Simulation summary

compound, space group, functional, volume [Å^3/atom]
MgSiN2, R3m, SevenNet-0 (machine-learned potential), 11.1